Computed values

Ge-doped tetragonal ZrO₂ (P42/nmc) with 6.25% of the cation sites substituted, εxx = εyy = +2% referred to the polar phase's (111) plane, this phase's own lowest-energy orientation, one SQS realization, Zr₃₀Ge₂O₆₄ / r2SCAN+rVV10 (remark: the tetragonal cell is distorted, and is tetragonal only on average) / volume per cation site: 34.16 Å³ / mean in-plane stress (positive if tensile): 3.2 GPa
O(2×2)/Ru(0001) surface with hcp-site O at 1/4 ML coverage, surface Ru atom (bonded to O and 9 Ru, and to In of the adsorbate; 1.2 Å below the adsorbate-free surface's top heavy atom; one of 3 alike) beside reacted InCl3 (split into In (on Ru) and 3 × Cl (on Ru)), surface coverage 0.99 nm⁻² / PBEsol ΔSCF on r2SCAN+rVV10 geometries (remark: its lab check passed, but had no case like this; other products may be lower) / core-level Ru 3d5/2 binding energy (from the Fermi level, calibrated to one measured line): 280.01 eV / core-level Ru 3d5/2 binding-energy shift (relative to the substrate's own line): 0.02 eV
the gas-phase ion-pair formation e⁻ + TiF4(NH3) → TiF3(NH3)⁺ + F⁻ + e⁻ / PBE0-D3(BJ)//ωB97X-D3(BJ) (remark: not checked against measurements) / thermochemical threshold energy at 0 K: 9.26 eV
intermediate in the aqueous cleavage of the Ge-O bond of Ge(GeH3)3-OGeH3 (a cluster model of germanium's native oxide) by OH⁻, 3 further explicit waters, etchant at 1 mol/L, associative path; at this point: adduct / ωB97M-V/SMD//B3LYP-D4 / Ge-O Wiberg bond order (bond to the leaving group): 0.45 / intrinsic atomic orbital charge on the central Ge: 0.46 e / intrinsic atomic orbital charge on the leaving O: -0.97 e
gaseous IrH(PF3)⁻, doublet, anion of: hydrido(trifluorophosphine)iridium / ωB97X-D3(BJ) / zero-point energy: 0.437 eV / lowest harmonic wavenumber: 122 cm-1 / highest harmonic wavenumber: 1771 cm-1
vacuum-separated HfO₂ (001) slab containing 6 cation layers and constructed from the monoclinic structure (space group P21/c), each surface carrying 3 added H₂O per 26 Å² / r2SCAN+rVV10 (remark: this method missed its lab check) / surface energy (mean of both faces, relative to the crystal and free H2O at 0 K): -0.50 J/m² / energy change from the bare film (per H2O taken up, negative if favorable): -1.390 eV
pair of neutral V and La atoms in vacuum, lowest-energy state found, with respect to the isolated atoms / scalar-relativistic PBE0 (remark: not checked against measurements) / interaction energy (1.3 Å apart): 38.35 eV / interaction energy (1.4 Å apart): 23.44 eV / interaction energy (1.5 Å apart): 13.75 eV / interaction energy (1.6 Å apart): 7.478 eV / interaction energy (1.8 Å apart): 1.194 eV / interaction energy (2 Å apart): -1.039 eV
the gas-phase dissociative ionization e⁻ + Si(NH2)4 → Si(NH2)3 + NH2⁺ + 2 e⁻ / B2GP-PLYP-D3(BJ)//ωB97X-D3(BJ) (remark: not checked against measurements) / thermochemical threshold energy at 0 K: 15.88 eV
CSL Σ3 symmetric tilt grain boundary on (111), tilt axis [11̄0], in fcc Cu / PBEsol (remark: not checked against measurements) / work of separation: 3.30 J/m²
CH₃CH₂CH₂* → CH₃CHCH₂* + H* on the Al-terminated θ-CuAl₂(001) surface / rev-vdW-DF2 (remark: not checked against measurements) / reaction energy (each species adsorbed separately): 0.22 eV
non-crystalline In–Ga–Zn oxide with [In]:[Ga]:[Zn] = 1:4:1, O vacancy holding two H (charge +1; as two H on metals; the missing O was bonded to 3 Ga and 1 Zn; nearest metals Ga at 1.8 Å, Ga at 2.0 Å, Ga at 2.4 Å, Zn at 2.5 Å and Ga at 3.5 Å) / r²SCAN (remark: not checked against measurements; a learned potential made the glass; the structure isn't a minimum in HSE06; this form is never the stable one in HSE06) / standard deviation of the whole ESR pattern from In, Ga and H hyperfine splittings: 19.1 mT / standard deviation of the whole ESR pattern from In, Ga and H hyperfine splittings (without the nucleus that adds most): 1.8 mT / participation ratio of the spin (as a share of a cell of about 170 atoms): 0.028
gaseous InH(OMe)2, name: hydridodimethoxoindium / r2SCAN-D4//ωB97X-D3(BJ) (remark: not checked against measurements) / vertical ionization energy: 8.85 eV / adiabatic ionization energy (the cation is rearranged): 8.09 eV / adiabatic electron affinity: 1.15 eV / anion vertical detachment energy: 1.97 eV
α-cristobalite SiO2(101) with 4.9 Si-CH3 per nm², N atom (in F2N; bonded to 2 F, and to C of the surface) of reacted NF3 (split into CH3F2N (with CH3 from the slab, with no bond to the surface) and F (on Si)), coverage 0.61 per nm² / r2SCAN ΔSCF on r2SCAN+rVV10 geometries (remark: not checked against measurements; other products may be lower; less sure, as electrons probably drifted into a level that the hole pulls down) / core-level N 1s binding-energy shift (relative to N bonded to 3 F in gaseous NF3): -4.95 eV / final-state (screening) part of the N 1s shift (relative to N bonded to 3 F in gaseous NF3): -1.36 eV
the reaction RuCl2(CO)* → RuCl2* + CO* on Al-terminated RuAl(100) / harmonic transition-state theory on RPBE//rev-vdW-DF2 (remark: the saddle has no imaginary mode on a rigid slab) / log10 of the forward rate constant in s⁻¹ (200 °C): -7.0 / log10 of the forward rate constant in s⁻¹ (300 °C): -3.4 / log10 of the forward rate constant in s⁻¹ (400 °C): -0.8 / log10 of the backward rate constant in s⁻¹ (300 °C, per site at unit coverages): 6.4
non-crystalline In–Ga–Zn oxide with [In]:[Ga]:[Zn] = 2:1:1, In atom (bonded to 6 O at 2.16 to 2.26 Å), quenched, defect-free, sample ID 2 / LAK on r2SCAN geometries (remark: such values missed their lab check, which had only other elements; a learned potential made the glass) / quadrupole coupling C_Q of ¹¹⁵In: 72 MHz
ZnSe (zinc selenide), Ti atom occupying a Zn lattice site (Ti_Zn), optimal growth conditions for doping, Ti at -0.95 eV and Zn at -0.01 eV on a chemical-potential scale where the pure elements are 0 / r2SCAN with HSE06 band edges (remark: not checked against measurements) / formation energy with Fermi level at valence band top (charge +2): -1.06 eV / formation energy with Fermi level at valence band top (charge +1): -0.40 eV / formation energy with Fermi level at valence band top (charge 0): 1.08 eV / formation energy with Fermi level in mid gap: 0.81 eV